Simulation summary

wurtzite zinc monoxide, Al_Zn–Sn_Zn pair, q = +1, point group Cs / RPBE at r2SCAN's lattice (remark: the structure may be metastable in r2SCAN) / mean distance from Al to 4 O neighbours (for the defect's Al): 1.782 Å
A-type lanthanum sesquioxide, Al_La–Zr_La pair, q = +1, point group C1, approximately Cs / r2SCAN / mean distance from Al to 4 O neighbours (for the defect's Al): 1.797 Å / net spin moment: 0 μB